Calculated properties

| Crystal | Space group | Method | Mean linear thermal expansion at 300 K by r2SCAN [10⁻⁶/K] | Mean Grüneisen parameter at 300 K by r2SCAN | Thermal pressure coefficient at 300 K by r2SCAN [MPa/K] |
|---|---|---|---|---|---|
| Li2MgSi | P-43m | r2SCAN, quasi-harmonic to first order | 25.75 | 1.55 | 3.45 |